Simulation summary

With DFT (r2SCAN), we obtain for the (100) surface of Ba2Ni2GeP in Cmc21 a surface energy of 0.54 J m⁻².
Calculations on Mn8AlSi7N16 in I-4 with DFT (r2SCAN) yield a density of 4.35 g/cm3, a decomposition energy (negative if stable) of 28 meV per atom, a cohesive energy (E_coh) of 5.36 eV per atom and an electronic density of states at the Fermi level N(EF) of 0.26 per eV per atom.
Calculations on the inverse Heusler Fe2CoGe(331) surface with DFT (r2SCAN) yield a surface energy of 1.99 J m⁻².
Calculations on CaNi35Zn22Ge6 in Cmmm with DFT (r2SCAN) (remark: the magnetic order is undecided) yield a net spin moment of 0.01 μB per atom.
Calculations on triclinic LaGdBi14Te16Se16 in #1 with r²SCAN+rVV10 yield a modulus of rigidity (G) of 14 GPa and an elastic modulus (E) of 36 GPa.
With DFT (r2SCAN), we obtain for cubic Sr2CoTaO6 in #225 a modulus of rigidity (G) of 120 GPa and an elastic modulus (E) of 298 GPa.
With DFT (r2SCAN), we obtain for the tetragonal Ho2InGe2(100) surface in #127 a surface energy of 0.84 J m⁻².
With r²SCAN+rVV10, we obtain for orthorhombic RbOsO4 in #60 a maximum on-site magnetic moment of 0.30 μ_B, a magnetization of 0.00 T and an energy change from FM to the most stable non-FM ordering of -3.4 meV per magnetic atom.